First-principles data

LAK on r²SCAN geometries predicts that a Ga atom (bonded to 4 O; 2.70 Å from the defect) at interstitial H (charge -1; as a hydroxyl; nearest metals Ga at 2.3 Å, Zn at 2.5 Å, Ga at 2.7 Å, Ga at 2.8 Å and Zn at 3.0 Å) in low-density non-crystalline InGaZnO$_4$ (mass density 4.75 g/cm³) (remark: such values missed their lab check; a learned potential made the glass; it may ionize in a larger cell; metals trap two of the electrons, and in HSE06 such forms are almost never as stable as charge +1; includes a lasting rearrangement of the glass) has a ⁷¹Ga quadrupole coupling C_Q (eQV_zz/h) of 18.6 MHz.